Relaxed structures from a DFT study of these cases:
- bis(ethylcyclopentadienyl)ruthenium adsorbed on a full inhibitor layer of (dimethylamino)trimethylsilane (bound by SiMe3(NMe2) + H* → SiC3H9* + C2H7N; 2.8 per nm²) on hydroxylated wurtzite ZnO(0001), with 5.6 bridging OH per nm²
- the reaction O-H* + Ru(EtCp)2 → O-Ru(EtCp)* + EtCpH (Ru(EtCp)2 = bis(ethylcyclopentadienyl)ruthenium) at a full inhibitor layer of (dimethylamino)trimethylsilane (bound by SiMe3(NMe2) + H* → SiC3H9* + C2H7N; 2.8 per nm²) on hydroxylated wurtzite ZnO(0001), with 5.6 bridging OH per nm²
- the reaction Ru(EtCp)2 → Ru(EtCp)* + EtCp* (Ru(EtCp)2 = bis(ethylcyclopentadienyl)ruthenium) at a full inhibitor layer of (dimethylamino)trimethylsilane (bound by SiMe3(NMe2) + H* → SiC3H9* + C2H7N; 2.8 per nm²) on hydroxylated wurtzite ZnO(0001), with 5.6 bridging OH per nm²
- the reaction O-[C3H9Si]* + Ru(EtCp)2 → O-Ru(EtCp)* + [C3H9Si]EtCp (Ru(EtCp)2 = bis(ethylcyclopentadienyl)ruthenium) at a full inhibitor layer of (dimethylamino)trimethylsilane (bound by SiMe3(NMe2) + H* → SiC3H9* + C2H7N; 2.8 per nm²) on hydroxylated wurtzite ZnO(0001), with 5.6 bridging OH per nm²
- bis(ethylcyclopentadienyl)ruthenium adsorbed on a full inhibitor layer of (dimethylamino)trimethylsilane (bound by SiMe3(NMe2) + H* → SiC3H9* + C2H7N; 2.8 per nm²), less one molecule per cell, on hydroxylated wurtzite ZnO(0001), with 5.6 bridging OH per nm²
- the reaction O-H* + Ru(EtCp)2 → O-Ru(EtCp)* + EtCpH (Ru(EtCp)2 = bis(ethylcyclopentadienyl)ruthenium) at a full inhibitor layer of (dimethylamino)trimethylsilane (bound by SiMe3(NMe2) + H* → SiC3H9* + C2H7N; 2.8 per nm²), less one molecule per cell, on hydroxylated wurtzite ZnO(0001), with 5.6 bridging OH per nm²
- the reaction O-[C3H9Si]* + Ru(EtCp)2 → O-Ru(EtCp)* + [C3H9Si]EtCp (Ru(EtCp)2 = bis(ethylcyclopentadienyl)ruthenium) at a full inhibitor layer of (dimethylamino)trimethylsilane (bound by SiMe3(NMe2) + H* → SiC3H9* + C2H7N; 2.8 per nm²), less one molecule per cell, on hydroxylated wurtzite ZnO(0001), with 5.6 bridging OH per nm²

They can include metastable forms and reference structures, such as a clean host or a free molecule. Learned potentials proposed many of the starting structures, and made any amorphous part.

A slab (C23H58O72RuSi3Zn64), relaxed in r2SCAN+rVV10 with the first 72 atoms held:
221
Lattice="12.9027 0 0 -6.4513 11.174 0 0 0 32.5" pbc="T T F"
H -0.041 1.796 6
H 6.411 1.796 6
H -1.653 4.59 6
H 4.798 4.59 6
H -3.266 7.383 6
H 3.185 7.383 6
H -4.879 10.177 6
H 1.572 10.177 6
O -0.044 1.796 6.964
O 3.194 1.811 6.997
O 6.407 1.796 6.964
O 9.645 1.811 6.997
O -1.657 4.589 6.964
O 1.581 4.605 6.997
O 4.794 4.589 6.964
O 8.033 4.605 6.997
O -3.27 7.383 6.964
O -0.032 7.398 6.997
O 3.182 7.383 6.964
O 6.42 7.398 6.997
O -4.883 10.176 6.964
O -1.644 10.192 6.997
O 1.569 10.176 6.964
O 4.807 10.192 6.997
Zn 4.696 0.817 7.592
Zn 11.148 0.817 7.592
Zn 1.662 0.919 7.625
Zn 8.113 0.919 7.625
Zn 3.084 3.61 7.592
Zn 9.535 3.61 7.592
Zn 0.049 3.712 7.625
Zn 6.5 3.712 7.625
Zn 1.471 6.404 7.592
Zn 7.922 6.404 7.592
Zn -1.564 6.506 7.625
Zn 4.887 6.506 7.625
Zn -0.142 9.197 7.592
Zn 6.309 9.197 7.592
Zn -3.177 9.299 7.625
Zn 3.275 9.299 7.625
O 1.54 0.836 9.559
O 7.991 0.836 9.559
O 4.808 0.884 9.586
O 11.26 0.884 9.586
O -0.073 3.629 9.559
O 6.379 3.629 9.559
O 3.196 3.677 9.586
O 9.647 3.677 9.586
O -1.686 6.423 9.559
O 4.766 6.423 9.559
O 1.583 6.471 9.586
O 8.034 6.471 9.586
O -3.298 9.216 9.559
O 3.153 9.216 9.559
O -0.03 9.264 9.586
O 6.421 9.264 9.586
Zn 3.163 1.796 10.166
Zn 9.615 1.796 10.166
Zn 1.551 4.59 10.166
Zn 8.002 4.59 10.166
Zn -0.062 7.383 10.166
Zn 6.389 7.383 10.166
Zn -1.675 10.177 10.166
Zn 4.776 10.177 10.166
Zn -0.034 1.787 10.272
Zn 6.417 1.787 10.272
Zn -1.647 4.58 10.272
Zn 4.804 4.58 10.272
Zn -3.26 7.374 10.272
Zn 3.191 7.374 10.272
Zn -4.873 10.168 10.272
Zn 1.578 10.168 10.272
O 3.109 1.772 12.128
O 9.587 1.754 12.126
O 7.96 4.534 12.129
O 1.491 4.563 12.131
O 6.353 7.34 12.118
O -0.11 7.362 12.125
O 4.726 10.125 12.131
O -1.728 10.157 12.127
O -0.028 1.821 12.234
O 6.438 1.8 12.234
O -1.637 4.612 12.233
O 4.826 4.585 12.23
O -3.253 7.412 12.225
O 3.211 7.386 12.236
O -4.866 10.201 12.229
O 1.606 10.174 12.228
Zn 11.231 0.834 12.682
Zn 4.761 0.866 12.677
Zn 9.615 3.636 12.681
Zn 3.147 3.657 12.675
Zn 1.537 6.448 12.678
Zn 8.002 6.427 12.66
Zn -0.074 9.249 12.668
Zn 6.386 9.224 12.671
Zn 8.027 0.846 12.942
Zn 4.801 6.432 12.945
Zn -1.674 6.462 12.946
Zn 1.55 0.867 12.965
Zn 6.401 3.642 12.971
Zn -0.064 3.66 12.971
Zn 3.174 9.225 12.979
Zn -3.287 9.253 12.961
O 11.236 0.779 14.61
O 4.733 0.888 14.607
O 9.624 3.596 14.612
O 3.11 3.674 14.599
O 8.002 6.375 14.577
O 1.504 6.46 14.607
O 6.379 9.18 14.589
O -0.103 9.269 14.59
O 8.066 0.846 14.935
O 4.838 6.428 14.94
O -1.669 6.495 14.944
O 1.552 0.899 14.97
O 6.417 3.633 15.002
O -0.072 3.684 15.003
O 3.177 9.208 15.018
O -3.274 9.285 14.968
Zn 9.726 1.787 15.297
Zn 3.214 1.869 15.298
Zn 8.099 4.585 15.304
Zn 1.597 4.653 15.313
Zn 6.496 7.374 15.301
Zn -0.014 7.46 15.289
Zn 4.868 10.149 15.327
Zn -1.618 10.248 15.299
Zn 6.29 1.693 15.521
Zn 3.057 7.265 15.527
Zn -0.212 1.706 15.569
Zn -1.82 4.538 15.553
Zn 4.625 4.493 15.592
Zn -3.444 7.3 15.56
Zn -5.048 10.081 15.577
Zn 1.399 10.079 15.593
O 9.469 5.36 16.675
O 2.983 5.488 16.658
O 7.842 8.112 16.67
O 6.246 10.874 16.71
O -0.237 11.084 16.653
O 11.034 2.439 16.792
O 4.454 2.689 16.79
O 1.161 8.231 16.8
H 9.339 5.271 17.624
H 2.933 5.424 17.615
H 7.752 7.904 17.611
H 6.203 10.665 17.648
H -0.322 11.03 17.608
H -1.018 6.174 17.684
H 2.097 0.902 17.759
H -2.893 11.079 17.806
H 8.797 0.513 17.885
H 6.927 5.287 17.914
H 0.534 5.356 17.87
H 3.845 10.75 17.918
H 5.492 7.561 18.18
C 3.037 0.734 18.298
Si 10.72 2.023 18.339
Si 4.118 2.268 18.329
C -0.108 6.135 18.295
Si 0.78 7.798 18.325
C 9.761 0.402 18.398
H 8.697 3.447 18.622
H -1.214 9.31 18.59
H -2.802 7.066 18.668
H 6.573 2.246 18.817
H 2.229 3.836 18.776
C 6.519 5.676 18.838
H -4.181 9.37 18.819
H 0.113 1.208 18.954
C 5.768 6.886 18.979
H 3.005 6.909 19.067
C 9.625 3.292 19.181
C -0.323 9.058 19.17
H 2.782 0.406 19.311
C 5.675 1.869 19.314
C 3.175 3.592 19.267
H 10.13 4.257 19.278
H -0.402 5.814 19.299
H 0.254 9.972 19.346
H 9.539 0.104 19.428
C -0.61 1.922 19.353
H -0.12 2.901 19.37
H 3.765 4.506 19.385
C 2.303 7.674 19.398
H 2.838 8.629 19.383
H 5.798 0.793 19.458
C -3.27 7.463 19.555
C -4.002 8.687 19.635
C 6.633 5.082 20.133
H -0.666 8.698 20.144
H 9.35 2.964 20.188
Ru 7.59 7.032 20.179
H 5.637 2.318 20.31
H 2.93 3.236 20.273
H -0.822 1.646 20.391
H 7.152 4.166 20.365
C 5.421 7.028 20.357
H 2.044 7.455 20.438
H -5.793 10.475 20.686
H 4.834 7.829 20.78
C -3.249 6.882 20.858
C -4.441 8.874 20.984
H -2.778 5.95 21.133
C 5.953 5.913 21.08
C -5.175 10.073 21.495
C -3.972 7.748 21.737
H -4.443 10.857 21.73
H 4.579 3.804 22.239
H 3.605 5.266 22.361
C 5.744 5.613 22.528
H 6.141 9.021 22.518
C 6.868 9.808 22.723
C 4.491 4.763 22.753
H -4.14 7.576 22.789
H 6.621 5.092 22.921
H 6.329 10.708 23.023
H 5.66 6.552 23.084
H -5.428 9.489 23.572
H 4.334 4.568 23.815

A slab (C23H58O72RuSi3Zn64), relaxed in r2SCAN+rVV10 with the first 72 atoms held:
221
Lattice="12.9027 0 0 -6.4513 11.174 0 0 0 32.5" pbc="T T F"
H -0.041 1.796 6
H 6.411 1.796 6
H -1.653 4.59 6
H 4.798 4.59 6
H -3.266 7.383 6
H 3.185 7.383 6
H -4.879 10.177 6
H 1.572 10.177 6
O -0.044 1.796 6.964
O 3.194 1.811 6.997
O 6.407 1.796 6.964
O 9.645 1.811 6.997
O -1.657 4.589 6.964
O 1.581 4.605 6.997
O 4.794 4.589 6.964
O 8.033 4.605 6.997
O -3.27 7.383 6.964
O -0.032 7.398 6.997
O 3.182 7.383 6.964
O 6.42 7.398 6.997
O -4.883 10.176 6.964
O -1.644 10.192 6.997
O 1.569 10.176 6.964
O 4.807 10.192 6.997
Zn 4.696 0.817 7.592
Zn 11.148 0.817 7.592
Zn 1.662 0.919 7.625
Zn 8.113 0.919 7.625
Zn 3.084 3.61 7.592
Zn 9.535 3.61 7.592
Zn 0.049 3.712 7.625
Zn 6.5 3.712 7.625
Zn 1.471 6.404 7.592
Zn 7.922 6.404 7.592
Zn -1.564 6.506 7.625
Zn 4.887 6.506 7.625
Zn -0.142 9.197 7.592
Zn 6.309 9.197 7.592
Zn -3.177 9.299 7.625
Zn 3.275 9.299 7.625
O 1.54 0.836 9.559
O 7.991 0.836 9.559
O 4.808 0.884 9.586
O 11.26 0.884 9.586
O -0.073 3.629 9.559
O 6.379 3.629 9.559
O 3.196 3.677 9.586
O 9.647 3.677 9.586
O -1.686 6.423 9.559
O 4.766 6.423 9.559
O 1.583 6.471 9.586
O 8.034 6.471 9.586
O -3.298 9.216 9.559
O 3.153 9.216 9.559
O -0.03 9.264 9.586
O 6.421 9.264 9.586
Zn 3.163 1.796 10.166
Zn 9.615 1.796 10.166
Zn 1.551 4.59 10.166
Zn 8.002 4.59 10.166
Zn -0.062 7.383 10.166
Zn 6.389 7.383 10.166
Zn -1.675 10.177 10.166
Zn 4.776 10.177 10.166
Zn -0.034 1.787 10.272
Zn 6.417 1.787 10.272
Zn -1.647 4.58 10.272
Zn 4.804 4.58 10.272
Zn -3.26 7.374 10.272
Zn 3.191 7.374 10.272
Zn -4.873 10.168 10.272
Zn 1.578 10.168 10.272
O 9.591 1.747 12.122
O 3.11 1.77 12.127
O 7.962 4.537 12.128
O 1.487 4.562 12.129
O 6.356 7.337 12.122
O -0.114 7.36 12.124
O 4.729 10.12 12.131
O -1.724 10.163 12.127
O -0.027 1.821 12.235
O 6.441 1.799 12.234
O -1.638 4.615 12.233
O 4.827 4.585 12.23
O -3.256 7.415 12.227
O 3.211 7.382 12.236
O -4.87 10.205 12.229
O 1.608 10.17 12.227
Zn 11.234 0.83 12.684
Zn 4.762 0.871 12.682
Zn 9.615 3.631 12.673
Zn 3.145 3.658 12.668
Zn 1.535 6.447 12.676
Zn 8.003 6.425 12.673
Zn -0.073 9.247 12.666
Zn 6.387 9.22 12.679
Zn 8.031 0.842 12.938
Zn -1.678 6.464 12.947
Zn 1.552 0.871 12.969
Zn 6.404 3.643 12.968
Zn -0.067 3.659 12.972
Zn 4.801 6.432 12.951
Zn 3.176 9.221 12.979
Zn -3.286 9.26 12.951
O 11.242 0.767 14.611
O 4.735 0.899 14.615
O 9.626 3.574 14.597
O 3.099 3.677 14.588
O 8.013 6.367 14.594
O 1.493 6.458 14.603
O 6.386 9.17 14.601
O -0.103 9.263 14.587
O 8.071 0.836 14.931
O 4.838 6.426 14.948
O 1.556 0.902 14.975
O 6.422 3.63 14.996
O -0.083 3.681 15.005
O -1.687 6.503 14.952
O 3.18 9.202 15.016
O -3.27 9.302 14.955
Zn 9.733 1.776 15.302
Zn 3.211 1.878 15.312
Zn 8.107 4.569 15.317
Zn 1.588 4.651 15.312
Zn 6.503 7.365 15.315
Zn -0.02 7.457 15.295
Zn 4.871 10.14 15.331
Zn -1.61 10.254 15.294
Zn 6.308 1.691 15.5
Zn -1.83 4.536 15.542
Zn -3.438 7.327 15.544
Zn 3.043 7.262 15.541
Zn -0.213 1.7 15.579
Zn 4.618 4.493 15.576
Zn -5.043 10.086 15.577
Zn 1.402 10.068 15.592
O 9.475 5.279 16.688
O 2.961 5.488 16.655
O 7.878 8.114 16.673
O 6.255 10.874 16.712
O -0.225 11.071 16.651
O 11.031 2.41 16.805
O 4.419 2.731 16.777
O 1.174 8.224 16.795
H 9.387 4.998 17.603
H 2.886 5.428 17.611
H 7.807 7.949 17.623
H -0.319 10.963 17.601
H -1.021 6.212 17.727
H 6.223 10.712 17.659
H 8.823 0.522 17.836
H 0.516 5.35 17.858
H -2.562 11.13 17.921
H 2.347 0.809 18.043
H 3.837 10.722 18.004
H 6.257 5.886 18.208
C -0.094 6.142 18.308
Si 0.822 7.787 18.329
H 5.658 8.514 18.312
C 9.746 0.404 18.42
Si 10.741 2.002 18.358
Si 4.24 2.376 18.357
C 3.351 0.73 18.477
H -3.09 6.732 18.603
H -1.176 9.264 18.62
H 6.588 1.578 18.747
H 8.741 3.461 18.775
H 2.219 3.759 18.834
H -3.707 9.335 18.755
H 0.143 1.152 18.956
H 3.114 6.964 18.981
H 6.405 3.296 19.07
C 6.044 6.454 19.104
C 5.92 2.322 19.189
C 9.714 3.299 19.247
C 5.735 7.849 19.162
C -0.268 9.049 19.189
C -0.567 1.887 19.34
H -0.066 2.86 19.314
C 3.201 3.624 19.297
H 10.253 4.25 19.291
H -0.369 5.819 19.317
H 0.278 9.985 19.349
H 9.447 0.146 19.44
H 3.693 4.599 19.373
C 2.372 7.667 19.362
H 2.852 8.649 19.376
H 3.24 0.384 19.508
C -3.329 7.264 19.511
C -3.66 8.651 19.588
H -0.592 8.69 20.17
H 5.852 2.118 20.261
H 9.516 2.992 20.279
H 3.026 3.277 20.321
Ru 7.554 7.485 20.301
H 5.464 10.318 20.309
H -0.76 1.653 20.391
C 6.012 5.947 20.439
H 2.155 7.392 20.399
C 5.511 8.214 20.53
H 6.199 4.926 20.737
C -3.369 6.731 20.834
C -3.897 8.972 20.958
H 4 9.628 20.974
C 5.095 9.566 21.014
H -3.172 5.706 21.113
C 5.677 7.026 21.313
H -4.15 9.947 21.346
C -3.728 7.782 21.738
H 5.573 6.956 22.385
C 5.558 9.905 22.424
H 6.644 9.845 22.499
H 5.248 10.914 22.701
C -3.78 7.68 23.227
H 5.133 9.217 23.158
H 8.786 6.679 23.509
H -1.666 7.264 23.488
H -4.523 8.382 23.617
H -2.076 8.973 23.605
C -2.415 7.966 23.857
H -2.456 7.882 24.944

A slab (C23H58O72RuSi3Zn64), relaxed in r2SCAN+rVV10 with the first 72 atoms held:
221
Lattice="12.9027 0 0 -6.4513 11.174 0 0 0 32.5" pbc="T T F"
H -0.041 1.796 6
H 6.411 1.796 6
H -1.653 4.59 6
H 4.798 4.59 6
H -3.266 7.383 6
H 3.185 7.383 6
H -4.879 10.177 6
H 1.572 10.177 6
O -0.044 1.796 6.964
O 3.194 1.811 6.997
O 6.407 1.796 6.964
O 9.645 1.811 6.997
O -1.657 4.589 6.964
O 1.581 4.605 6.997
O 4.794 4.589 6.964
O 8.033 4.605 6.997
O -3.27 7.383 6.964
O -0.032 7.398 6.997
O 3.182 7.383 6.964
O 6.42 7.398 6.997
O -4.883 10.176 6.964
O -1.644 10.192 6.997
O 1.569 10.176 6.964
O 4.807 10.192 6.997
Zn 4.696 0.817 7.592
Zn 11.148 0.817 7.592
Zn 1.662 0.919 7.625
Zn 8.113 0.919 7.625
Zn 3.084 3.61 7.592
Zn 9.535 3.61 7.592
Zn 0.049 3.712 7.625
Zn 6.5 3.712 7.625
Zn 1.471 6.404 7.592
Zn 7.922 6.404 7.592
Zn -1.564 6.506 7.625
Zn 4.887 6.506 7.625
Zn -0.142 9.197 7.592
Zn 6.309 9.197 7.592
Zn -3.177 9.299 7.625
Zn 3.275 9.299 7.625
O 1.54 0.836 9.559
O 7.991 0.836 9.559
O 4.808 0.884 9.586
O 11.26 0.884 9.586
O -0.073 3.629 9.559
O 6.379 3.629 9.559
O 3.196 3.677 9.586
O 9.647 3.677 9.586
O -1.686 6.423 9.559
O 4.766 6.423 9.559
O 1.583 6.471 9.586
O 8.034 6.471 9.586
O -3.298 9.216 9.559
O 3.153 9.216 9.559
O -0.03 9.264 9.586
O 6.421 9.264 9.586
Zn 3.163 1.796 10.166
Zn 9.615 1.796 10.166
Zn 1.551 4.59 10.166
Zn 8.002 4.59 10.166
Zn -0.062 7.383 10.166
Zn 6.389 7.383 10.166
Zn -1.675 10.177 10.166
Zn 4.776 10.177 10.166
Zn -0.034 1.787 10.272
Zn 6.417 1.787 10.272
Zn -1.647 4.58 10.272
Zn 4.804 4.58 10.272
Zn -3.26 7.374 10.272
Zn 3.191 7.374 10.272
Zn -4.873 10.168 10.272
Zn 1.578 10.168 10.272
O 3.109 1.772 12.128
O 9.587 1.755 12.126
O 7.96 4.536 12.129
O 1.492 4.563 12.131
O 6.353 7.341 12.118
O -0.11 7.361 12.125
O 4.726 10.127 12.131
O -1.728 10.157 12.127
O -0.028 1.82 12.235
O 6.438 1.801 12.233
O -1.637 4.611 12.233
O 4.826 4.586 12.23
O -3.252 7.411 12.225
O 3.211 7.387 12.236
O -4.865 10.201 12.228
O 1.606 10.175 12.228
Zn 11.23 0.836 12.684
Zn 4.762 0.866 12.676
Zn 9.615 3.637 12.681
Zn 3.148 3.657 12.674
Zn 1.537 6.448 12.677
Zn 8.002 6.428 12.66
Zn -0.074 9.248 12.667
Zn 6.385 9.225 12.672
Zn 8.027 0.847 12.942
Zn 4.801 6.433 12.945
Zn -1.674 6.461 12.948
Zn 1.551 0.866 12.965
Zn 6.401 3.642 12.971
Zn -0.064 3.659 12.971
Zn 3.174 9.226 12.979
Zn -3.287 9.252 12.961
O 11.234 0.783 14.612
O 4.735 0.887 14.606
O 9.621 3.6 14.612
O 3.111 3.673 14.599
O 8 6.379 14.577
O 1.505 6.459 14.606
O 6.378 9.183 14.591
O -0.101 9.268 14.589
O 8.066 0.848 14.935
O 4.838 6.429 14.94
O -1.668 6.492 14.946
O 1.554 0.897 14.97
O 6.417 3.635 15.001
O -0.07 3.682 15.003
O 3.177 9.21 15.018
O -3.273 9.283 14.967
Zn 9.724 1.792 15.299
Zn 3.215 1.868 15.296
Zn 8.096 4.589 15.304
Zn 1.598 4.652 15.312
Zn 6.495 7.378 15.301
Zn -0.013 7.459 15.288
Zn -1.617 10.247 15.297
Zn 4.868 10.153 15.327
Zn 6.289 1.694 15.523
Zn 3.056 7.266 15.529
Zn -0.21 1.706 15.569
Zn -1.821 4.535 15.557
Zn 4.625 4.494 15.591
Zn -3.443 7.3 15.564
Zn -5.048 10.08 15.579
Zn 1.399 10.08 15.593
O 9.465 5.365 16.675
O 2.984 5.486 16.657
O 7.844 8.119 16.672
O 6.245 10.883 16.71
O -0.235 11.081 16.651
O 11.028 2.456 16.793
O 4.457 2.684 16.789
O 1.167 8.231 16.799
H 9.327 5.285 17.623
H 2.933 5.422 17.614
H 7.755 7.915 17.613
H 6.201 10.676 17.648
H -0.321 11.023 17.606
H -1.001 6.167 17.676
H 2.104 0.884 17.769
H -2.878 11.073 17.793
H 8.795 0.532 17.904
H 6.931 5.26 17.927
H 0.552 5.353 17.867
H 3.846 10.776 17.924
H 5.516 7.549 18.166
C 3.05 0.72 18.297
Si 10.72 2.047 18.343
Si 4.121 2.262 18.327
C -0.093 6.13 18.29
Si 0.789 7.795 18.324
C 9.764 0.425 18.409
H 8.691 3.458 18.634
H -1.207 9.306 18.593
H -2.757 6.998 18.717
H 6.567 2.306 18.843
H 2.224 3.822 18.763
C 6.526 5.664 18.846
H -4.101 9.325 18.811
H 0.116 1.234 18.936
C 5.785 6.88 18.972
H 3.022 6.918 19.057
C 9.624 3.315 19.187
C -0.316 9.052 19.172
H 2.809 0.384 19.31
C -0.604 1.944 19.348
C 5.679 1.875 19.313
C 3.168 3.582 19.261
H 10.114 4.289 19.281
H -0.39 5.806 19.293
H 9.552 0.125 19.44
H 5.843 0.799 19.412
H -0.115 2.923 19.369
H 3.754 4.499 19.382
C 2.313 7.674 19.397
H 2.839 8.633 19.395
H 0.26 9.966 19.352
C -3.241 7.412 19.589
C -3.953 8.648 19.638
C 6.623 5.077 20.145
H -0.659 8.688 20.145
H 9.356 2.987 20.196
Ru 7.602 7.018 20.187
H 5.614 2.277 20.327
H 2.919 3.226 20.265
C 5.428 7.035 20.346
H -0.808 1.657 20.384
H 7.126 4.154 20.387
H 2.055 7.439 20.434
H -5.715 10.492 20.628
H 4.84 7.84 20.758
C -3.249 6.852 20.901
C -4.412 8.862 20.975
C 5.945 5.921 21.08
H -2.789 5.922 21.199
C -5.132 10.081 21.458
H -4.389 10.849 21.711
C -3.972 7.742 21.753
H 4.53 3.837 22.242
H 3.577 5.315 22.337
H 6.118 9.084 22.433
C 5.718 5.632 22.528
C 4.45 4.802 22.746
C 6.867 9.845 22.66
H -4.155 7.591 22.806
H 6.584 5.099 22.93
H 6.352 10.763 22.945
H 5.644 6.574 23.078
H -5.465 9.504 23.526
H 4.276 4.62 23.807

A slab (C9H40O72Si3Zn64), relaxed in r2SCAN+rVV10 with the first 72 atoms held:
188
Lattice="12.9027 0 0 -6.4513 11.174 0 0 0 27.5" pbc="T T F"
H -0.041 1.796 6
H 6.411 1.796 6
H -1.653 4.59 6
H 4.798 4.59 6
H -3.266 7.383 6
H 3.185 7.383 6
H -4.879 10.177 6
H 1.572 10.177 6
O -0.044 1.796 6.964
O 3.194 1.811 6.997
O 6.407 1.796 6.964
O 9.645 1.811 6.997
O -1.657 4.589 6.964
O 1.581 4.605 6.997
O 4.794 4.589 6.964
O 8.033 4.605 6.997
O -3.27 7.383 6.964
O -0.032 7.398 6.997
O 3.182 7.383 6.964
O 6.42 7.398 6.997
O -4.883 10.176 6.964
O -1.644 10.192 6.997
O 1.569 10.176 6.964
O 4.807 10.192 6.997
Zn 4.696 0.817 7.592
Zn 11.148 0.817 7.592
Zn 1.662 0.919 7.625
Zn 8.113 0.919 7.625
Zn 3.084 3.61 7.592
Zn 9.535 3.61 7.592
Zn 0.049 3.712 7.625
Zn 6.5 3.712 7.625
Zn 1.471 6.404 7.592
Zn 7.922 6.404 7.592
Zn -1.564 6.506 7.625
Zn 4.887 6.506 7.625
Zn -0.142 9.197 7.592
Zn 6.309 9.197 7.592
Zn -3.177 9.299 7.625
Zn 3.275 9.299 7.625
O 1.54 0.836 9.559
O 7.991 0.836 9.559
O 4.808 0.884 9.586
O 11.26 0.884 9.586
O -0.073 3.629 9.559
O 6.379 3.629 9.559
O 3.196 3.677 9.586
O 9.647 3.677 9.586
O -1.686 6.423 9.559
O 4.766 6.423 9.559
O 1.583 6.471 9.586
O 8.034 6.471 9.586
O -3.298 9.216 9.559
O 3.153 9.216 9.559
O -0.03 9.264 9.586
O 6.421 9.264 9.586
Zn 3.163 1.796 10.166
Zn 9.615 1.796 10.166
Zn 1.551 4.59 10.166
Zn 8.002 4.59 10.166
Zn -0.062 7.383 10.166
Zn 6.389 7.383 10.166
Zn -1.675 10.177 10.166
Zn 4.776 10.177 10.166
Zn -0.034 1.787 10.272
Zn 6.417 1.787 10.272
Zn -1.647 4.58 10.272
Zn 4.804 4.58 10.272
Zn -3.26 7.374 10.272
Zn 3.191 7.374 10.272
Zn -4.873 10.168 10.272
Zn 1.578 10.168 10.272
O 3.121 1.757 12.124
O 9.576 1.768 12.126
O 1.498 4.547 12.131
O 7.949 4.554 12.132
O -0.104 7.345 12.124
O 6.347 7.352 12.123
O -1.717 10.139 12.127
O 4.726 10.14 12.132
O -0.021 1.808 12.234
O 6.429 1.818 12.231
O -1.629 4.598 12.232
O 4.819 4.603 12.233
O -3.246 7.393 12.228
O 3.201 7.4 12.233
O -4.856 10.184 12.228
O 1.598 10.192 12.229
Zn 4.773 0.85 12.672
Zn 11.221 0.851 12.679
Zn 3.156 3.643 12.666
Zn 9.606 3.653 12.677
Zn 1.544 6.433 12.675
Zn 7.994 6.441 12.678
Zn -0.064 9.23 12.668
Zn 6.382 9.235 12.677
Zn 8.013 0.865 12.945
Zn 4.789 6.453 12.949
Zn 1.562 0.853 12.952
Zn -0.06 3.647 12.974
Zn 6.394 3.655 12.972
Zn -1.665 6.445 12.955
Zn -3.277 9.235 12.958
Zn 3.169 9.24 12.97
O 4.764 0.829 14.599
O 11.201 0.834 14.609
O 3.14 3.617 14.592
O 9.586 3.647 14.604
O 1.529 6.404 14.603
O 7.971 6.429 14.603
O -0.065 9.21 14.591
O 6.363 9.225 14.601
O 8.029 0.89 14.939
O 4.802 6.474 14.948
O 1.579 0.862 14.952
O -0.057 3.646 15.006
O 6.391 3.665 15.005
O -1.645 6.458 14.952
O -3.252 9.246 14.964
O 3.17 9.247 14.999
Zn 3.243 1.813 15.291
Zn 9.688 1.839 15.291
Zn 1.623 4.598 15.305
Zn 8.069 4.628 15.317
Zn 0.017 7.407 15.296
Zn 6.462 7.421 15.315
Zn -1.584 10.192 15.292
Zn 4.849 10.201 15.315
Zn 3.02 7.286 15.549
Zn -0.197 1.689 15.555
Zn 6.251 1.703 15.554
Zn -1.827 4.509 15.584
Zn 4.621 4.51 15.551
Zn -3.426 7.293 15.569
Zn -5.032 10.08 15.577
Zn 1.411 10.102 15.559
O 3.018 5.379 16.658
O 9.447 5.426 16.678
O 7.814 8.203 16.694
O -0.195 10.98 16.659
O 6.22 10.992 16.688
O 4.51 2.529 16.785
O 10.943 2.571 16.788
O 1.293 8.126 16.778
H 2.94 5.225 17.603
H 9.348 5.332 17.629
H 7.714 8.155 17.648
H -0.276 10.827 17.604
H 6.127 10.901 17.64
H 2.3 0.559 17.83
H 8.751 0.605 17.825
H 0.59 5.286 17.845
H -2.633 10.832 17.793
H 3.811 10.87 17.891
H -0.908 6.215 17.959
C 3.273 0.442 18.326
Si 4.194 2.086 18.324
Si 10.631 2.148 18.333
Si 1.039 7.71 18.335
C 9.702 0.509 18.364
C 0.088 6.085 18.401
H 2.137 3.464 18.637
H 8.595 3.556 18.644
H 3.411 7.002 18.728
H 6.551 1.396 18.844
H -0.989 9.108 18.764
H 0.074 1.418 18.882
C 3.064 3.307 19.196
C 9.521 3.389 19.202
C -0.019 8.965 19.249
H 3.078 0.081 19.34
C 5.773 1.991 19.33
C -0.689 2.057 19.334
H 3.55 4.276 19.348
H 10.03 4.348 19.34
C 2.668 7.602 19.259
H 0.482 9.935 19.326
H 9.461 0.199 19.385
H -0.255 3.058 19.417
H -0.055 5.733 19.427
H 3.086 8.606 19.375
H 6.181 2.996 19.471
H 2.779 2.934 20.185
H 9.239 3.027 20.195
H 5.599 1.568 20.323
H 2.545 7.18 20.261
H -0.217 8.627 20.271
H -0.871 1.696 20.351
